With DD-PBE0 on HSE06 geometries, we obtain for Zr on Hf's site next to Zr on Hf's site in monoclinic HfO2 in P21/c (charge -1, spin 1/2, about C1 symmetry, nucleus: Hf with 7 O at 2.05 to 2.24 Å, 3.43 Å from the atom with the most spin) a net spin within the atom's Voronoi cell of 0.020 electrons.